r2SCAN run on α-quartz silicon(IV) oxide (No. 154), platinum interstitial, charge state +2 (remark: such values missed their lab check; the frozen core may make Si's shifts 10 to 20% too large) finished: initial-state Si 2p core-level binding-energy shift relative to the perfect crystal (single atom 2.7 Å from the defect center, lower value of the 2 inequivalent sites at that distance) = 2.68 eV, Si 2p BE shift vs. defect-free bulk in the initial-state approximation (single atom 2.7 Å from the defect centre, higher-valued of 2 environments at this distance) = 2.84 eV, initial-state Si 2p core-level binding-energy shift relative to the perfect crystal (single atom 3.0 Å from the defect center, lower value of the 2 inequivalent sites at that distance) = 1.99 eV, Si 2p BE shift vs. defect-free bulk in the initial-state approximation (single atom 3.0 Å from the defect centre, higher-valued of 2 environments at this distance) = 2.15 eV, initial-state chemical shift of the silicon 2p binding energy for one atom 3.3 Å from the centre of the defect, referenced to the perfect lattice = 2.10 eV, initial-state chemical shift of the silicon 2p binding energy for one atom 3.4 Å from the centre of the defect, referenced to the perfect lattice = 1.62 eV
HSE06 run on a-InGaZnO4 (cooling rate 270 K/ps), O vacancy (charge +1; the missing O was bonded to 3 In and 1 Ga; nearest metals In at 2.1 Å, In at 2.3 Å, Ga at 2.7 Å, In at 2.8 Å and In at 3.6 Å) (remark: not checked against measurements; a learned potential made the glass; it may ionize in a larger cell) finished: energy with respect to the mean of the two adjacent charge states (positive means this state is never stable) = 0.34 eV
DD-r2SCAN run on β-trisilicon tetranitride, silicon self-interstitial, μ_tot(q = -3) = 1 μB, μ_tot(q = -4) = 0 μB, q = -4 in a metastable atomic configuration (remark: an unsure charge correction; such values missed their lab check) finished: ΔE_rel at q = -3, initial geometry q = -4 = 0.66 eV, SHR in charge state -3, from the geometry of charge state -4 = 8.5, effective phonon energy ħΩ in charge state -3, along the -3/-4 configuration coordinate = 65 meV, ΔE_rel at q = -4, initial geometry q = -3 = 0.64 eV, SHR in charge state -4, from the geometry of charge state -3 = 8.3, effective phonon energy ħΩ in charge state -4, along the -3/-4 configuration coordinate = 65 meV
rev-vdW-DF2//r2SCAN+rVV10 run on a-TiO2 (4.1 OH/nm²), reaction O-H* + Ru(PhEt)(Et-chd) → O-Ru(Et-chd)(PhEt·H)* (Ru(PhEt)(Et-chd) = (1-ethyl-1,4-cyclohexadiene)(ethylbenzene)ruthenium), lateral cell area: 1.46 nm² (remark: r2SCAN+rVV10 missed its lab check on barriers; a higher saddle may lie on the way; a lower path may exist; one patch of a glass that a learned potential made; the saddle covers only part of the step) finished: ETS relative to the separated reactants = -0.01 eV
PBE0-D3(BJ)//ωB97X-D3(BJ) run on the gas-phase ligand exchange SiHCl3 + SiH3N(CH3)2 → SiHCl2N(CH3)2 + SiH3Cl (remark: not checked against measurements) finished: enthalpy of reaction at 298 K = -25.6 kJ/mol
HSE06 on r2SCAN geometries run on a-In–Ga–Zn–O with cation ratio In:Ga:Zn = 1:1:4, Zn atom (bonded to 5 O at 1.91 to 2.19 Å), defect-free, melt-quenched sample 3 (remark: such values missed their lab check; a learned potential made the glass) finished: C_Q (e²qQ/h) of ⁶⁷Zn = -16.5 MHz
r2SCAN + SOC + Boltzmann transport with a constant mean free path run on Ir3Ge7-type trimolybdenum heptaantimonide, r²SCAN geometry (remark: not checked against measurements) finished: [ρ(B) − ρ(0)]/ρ(0) (orbital, B ⊥ J, mean of three axes, Bλ = 100 T nm) = 2.4 %, [ρ(B) − ρ(0)]/ρ(0) (orbital, B ⊥ J, mean of three axes, Bλ = 1000 T nm) = 59 %, ordinary (orbital) longitudinal magnetoresistance averaged over three axes at a field–mean-free-path product of 100 T nm = 1.3 %, ordinary (orbital) longitudinal magnetoresistance averaged over three axes at a field–mean-free-path product of 1000 T nm = 22 %
ωB97M-V//ωB97X-D3(BJ) run on Br⁻ formation from gaseous LaCl2Br by electron-induced ion-pair dissociation, leaving LaCl2⁺ (remark: not checked against measurements) finished: thermochemical threshold Eth(0 K) = 7.31 eV
CCSD(T) with measured sublimation enthalpies run on reaction Mo(PhMe)2(g) + 10 CH3OH(g) → Mo(s) + 10 CO(g) + 14 CH4(g) finished: reaction enthalpy at 298 K = -4.17 eV
rev-vdW-DF2 run on CH2CHCHCHCCH adsorbed on Al-terminated θ-CuAl2(001) (remark: this method missed its lab check) finished: adsorption energy E_ads (negative = bound) = -3.17 eV, formation energy ΔEf with respect to gaseous CH4 and H2 = 6.08 eV
vdW-DF2 run on MoO2Cl2 on clean Ru(0001), coverage 0.99 per nm², reacted: split into MoO2Cl (on Ru) and Cl (on Ru), 1 Mo-Cl bond opened (remark: the same calculation in r2SCAN+rVV10 missed its lab check; other products may be lower) finished: reactive adsorption energy E_ads vs. gas-phase adsorbate (more negative = stronger binding) = -2.63 eV
HSE06 ΔSCF on r2SCAN+rVV10 geometries run on hydroxylated monoclinic HfO2(-111), with 2.3 terminal OH and 2.3 bridging OH per nm², O atom (bonded to C, and to Hf of the surface; one of 2 alike) of intact adsorbed tricarbonyl(1,3-cyclohexadiene)ruthenium, coverage 0.76 per nm² (remark: not checked against measurements) finished: core-level O 1s binding-energy shift (relative to O bonded to C in gaseous Ru(chd)(CO)3) = -0.18 eV
optB88-vdW//rev-vdW-DF2 run on the reaction Mo(NH)F4* → MoF4* + NH* on Mo/N-terminated β-Mo2N(001) (remark: the same calculation in rev-vdW-DF2 missed its lab check) finished: intrinsic activation energy of the surface step, from the adsorbed reactant = 1.49 eV
PBE0-D3(BJ)//ωB97X-D3(BJ) run on reaction FeH2(CO)(g) + e⁻ → FeH2⁺(g, rearranged) + CO(g) + 2e⁻ (remark: not checked against measurements; a ground state's spin is unsure) finished: thermochemical threshold Eth(0 K) = 8.27 eV
HSE06-D3(BJ)//r2SCAN+rVV10 with a CCSD(T) cluster correction run on H-terminated Si(111) (one H per surface Si atom), etch step (*Si)GeH(OH)2 → *Si(OH) + GeH(OH)(g) (GeH(OH) leaving), periodic slab with a lateral area of 1.15 nm² (remark: r2SCAN+rVV10 missed its lab check on desorption) finished: ΔE_rxn (to separated products) = 1.16 eV
rev-vdW-DF2 run on chd (1,3-cyclohexadiene) adsorbed on Ir(211), 1.09 nm² cell, chd: 1,3-cyclohexadiene (remark: not checked against measurements) finished: average adsorption energy per adsorbate at a coverage of 0.9 nm⁻² (negative if bound) = -3.42 eV, average adsorption energy per adsorbate at a coverage of 1.8 nm⁻² (negative if bound) = -3.34 eV, average adsorption energy per adsorbate at a coverage of 2.7 nm⁻² (negative if bound) = -2.82 eV
HSE06 run on zinc blende gallium monoarsenide, tantalum dopant on a gallium site, using elemental reference phases for the atomic chemical potentials (remark: a hybrid suits this metal reservoir poorly; not checked against measurements) finished: ΔHf (EF = E_VBM + Eg/2) = 2.40 eV, energetically most favorable charge state, Fermi level halfway between VBM and CBM = 0.00 e, defect formation energy at the valence band maximum (q = +2) = 1.72 eV, defect formation energy at the valence band maximum (q = +1) = 1.84 eV, defect formation energy at the valence band maximum (q = 0) = 2.40 eV
CCSD(T)//ωB97X-D3(BJ) run on gaseous RuF2(OH), name: difluoro(hydroxo)ruthenium (remark: not checked against measurements; a ground state's spin is unsure) finished: adiabatic EA = 2.52 eV
PBEsol run on diffusion of the Al self-interstitial along the coincidence interface of Al3Sc(111) with Si-terminated 3C-SiC(111), matched at 4:13 surface cells, rotated by 13.9°, SiC strained by 4.1% and 4.1% (remark: the same calculation in r2SCAN missed its lab check; an idealized interface; metastable, as the host can rebuild around the defect) finished: migration barrier Em, [10-1] direction = 0.54 eV, migration barrier Em, [-12-1] direction = 0.54 eV, minimum migration barrier over directions, relative to the bulk value = 0.50 eV, migration barrier in the easiest direction minus the bulk's, plus the segregation energy = -0.72 eV
optB88-vdW//rev-vdW-DF2 run on reaction TiCpCl3(g) + 21/2 SiH2Cl2(g) → TiSi2(s) + CpH(g) + 7 SiHCl3(g) + 3/2 SiCl2(g) + 13/2 H2(g) (remark: this method missed its lab check, putting depositions too far uphill) finished: ΔE_elec of reaction = 2.81 eV, reaction free energy at 200 °C with each gas at 1 bar = 0.38 eV, reaction free energy at 300 °C with each gas at 1 bar = -0.06 eV, reaction free energy at 400 °C with each gas at 1 bar = -0.50 eV
r2SCAN run on a-In–Ga–Zn–O with cation ratio In:Ga:Zn = 3:1:1, O atom (bonded to 2 In and 2 Ga; 3.95 Å from the defect) at interstitial H (charge +1; as a hydroxyl; nearest metals Ga at 2.5 Å, Zn at 2.6 Å, In at 2.7 Å, In at 2.9 Å and In at 3.1 Å) (remark: not checked against measurements; a learned potential made the glass; without the cell's charged background, about 0.2 eV higher per unit of positive charge; with the core hole its sign may differ) finished: O 1s binding energy shift in the initial-state approximation, relative to the O mean in the pristine film = 0.54 eV, defect-induced initial-state shift in the O 1s binding energy of the same atom = -0.10 eV
r2SCAN+rVV10 run on isolated Ca atom on free-standing monolayer 1H-MoS2 containing a tilt grain boundary of misorientation angle 21.8° made of 5- and 7-membered rings with S-S homoelemental bonds, landing site, 120 atoms in the sheet supercell (remark: the cell has a second, opposite boundary; the spin state depends on the k-mesh) finished: HOMO energy referenced to vacuum at the atom-bearing face = -4.95 eV, LUMO energy relative to the vacuum level on the atom's side = -4.89 eV
ωB97X-D3(BJ) run on gaseous GeH2(NHMe2), name: (dimethylamine)dihydridogermanium finished: center-to-ligand Ge-H separation = 1.597 angstrom, Ge–N separation = 2.134 angstrom, H-Ge-H bond angle = 93 degrees, θ_H-Ge-N = 87 degrees
r2SCAN run on cubic nickel monoaluminide (NiAl) (No. 221), self-supporting film (orientation (100), thickness 1.29 nm), 9 atomic layers thick, Al-terminated top and bottom, current in the [010] direction at 300 K (remark: not checked against measurements) finished: width-normalised ballistic conductance for a chemical potential shift of -0.2 eV = 16.8 G₀/nm, width-normalised ballistic conductance for a chemical potential shift of -0.1 eV = 15.7 G₀/nm, width-normalised ballistic conductance for a chemical potential shift of +0.1 eV = 16.4 G₀/nm, width-normalised ballistic conductance for a chemical potential shift of +0.2 eV = 17.2 G₀/nm
PBEsol run on wurtzite AlN alloyed with Sc at 27.1% of the cation sites, 0 GPa, Al35Sc13N48 quasirandom supercell, single configuration, one polar domain finished: d33 = 19.4 pm/V, d31 = -7.2 pm/V, d15 = -2.8 pm/V, effective thin-film piezoelectric constant d33,f, clamped in plane, along c = 10.87 pm/V
ωB97M-V/SMD//B3LYP-D4 run on the aqueous oxidation of the Ge-H bond of GeH3-H by peracetic acid, 3 further explicit waters, etchant at 1 mol/L, one-step oxidation (remark: this method missed its lab check; probably too high, as this functional overestimates saddles with a long O-O bond) finished: electronic energy of the transition state relative to the separated reactants (Ge-O forms, H-O forms, Ge-H breaks and O-O breaks) = 102.3 kJ/mol
HSE06 on r2SCAN geometries run on a-In–Ga–Zn–O with cation ratio In:Ga:Zn = 1:1:2, Zn atom (bonded to 4 O; to 5 O without the defect; 2.99 Å from the defect) at interstitial H (charge -1; as H on metal; nearest metals In at 1.8 Å, In at 2.0 Å, In at 2.9 Å, Zn at 3.0 Å and Zn at 3.0 Å) (remark: such values missed their lab check; a learned potential made the glass; usually not the lowest form at this charge; includes a lasting rearrangement of the glass; the sign means little, as η is near 1) finished: C_Q (e²qQ/h) of ⁶⁷Zn = -11.1 MHz
ωB97M(2)//PBE0-D3(BJ) run on the gas-phase reaction Y(iPr)3 → YH(iPr)2 + propene (remark: not checked against measurements) finished: reaction enthalpy at 298 K = 96.8 kJ/mol
rev-vdW-DF2 with HSE06 band edges run on cubic gallium(III) antimonide, tin dopant on an antimony site, using elemental reference phases for the atomic chemical potentials (remark: an unsure finite-size correction; not checked against measurements) finished: ΔHf (EF = E_VBM + Eg/2) = 0.39 eV, energetically most favorable charge state, Fermi level halfway between VBM and CBM = -1 e
r2SCAN run on a-In–Ga–Zn–O with cation ratio In:Ga:Zn = 1:2:1, In atom (bonded to 5 O; 3.50 Å from the defect) at an O vacancy holding one H (charge -1; as H on metal; the missing O was bonded to 3 In and 1 Ga; nearest metals Ga at 2.3 Å, In at 2.3 Å, In at 2.4 Å, In at 2.5 Å and Zn at 3.1 Å) (remark: such values missed their lab check, which had only other elements; a learned potential made the glass; it may ionize in a larger cell; metals trap two of the electrons, and in HSE06 such forms are almost never as stable as charge +1; includes a lasting rearrangement of the glass; the sign means little, as η is near 1) finished: ¹¹⁵In quadrupolar coupling constant C_Q = 168 MHz, η (EFG) = 0.94
r2SCAN+rVV10 run on hexafluoroacetylacetone (enol) adsorbed on Si0.5Ge0.5(100)-(2×1), with one H on each dimer atom, coverage 0.82 per nm², intact (remark: not checked against measurements; one random arrangement of the alloy; at best metastable, as a reacted form is lower in r2SCAN+rVV10) finished: adsorption energy (negative if bound) = -0.40 eV
HSE06 run on zinc blende indium monophosphide, indium–phosphorus divacancy, charge +1, spin 1/2, about Cs symmetry, nucleus: In with 4 P at 2.53 to 2.58 Å, 2.55 Å from the atom with the most spin, mean of 2 alike finished: site spin magnetisation (Voronoi-cell integration) = 0.006 electrons, s-projected spin magnetization within the atom's PAW sphere = -0.004 electrons, site-projected net spin of p character (PAW sphere) = -0.001 electrons, d-orbital spin population in the atom's PAW sphere = 0.010 electrons